Calculated properties

Within r²SCAN, LaAu2Sn3 (space group C2/m) is found to have a 5s-projected electron count per Sn site in the occupied bands of 1.5, an E_F-referenced center of mass of the occupied Sn 5s partial DOS of -7.38 eV, a 5p-projected electron count per Sn site in the occupied bands of 2.6 and an E_F-referenced center of mass of the occupied Sn 5p partial DOS of -3.14 eV.